Within r²SCAN, F3GaV in Pm-3m ((001) plane strained biaxially by +1%) is found to have a net magnetic moment μ of 0.00 μ_B/atom.
Within HSE, O6Sr2TiW in C2/m (uniaxially strained by -0.8% along [100]) is found to have a mean density of states in a window of roughly ±0.2 eV centred on E_F of 0.240 states/eV per atom, a strain energy of 0.590 meV per atom and a uniaxial stress (tension positive) of -1.950 GPa.